{"formula": "polar orthorhombic HfO2 (space group Pca2₁)", "case": "film orientation (001), biaxial strain ε = -1%", "xc": "r2SCAN+rVV10", "mean Born effective charge of Hf [e]": 5.21, "mean Born effective charge of O [e]": -2.60}
{"formula": "Hf0.5Zr0.5O2 (monoclinic, P21/c)", "case": "epitaxial constraint: polar phase (011), biaxial strain +1%, orientation of lowest energy for this phase, 1 SQS, Hf16Zr16O64", "xc": "r2SCAN+rVV10", "mean Born effective charge of Hf [e]": 5.21, "mean Born effective charge of Zr [e]": 5.27, "mean Born effective charge of O [e]": -2.62}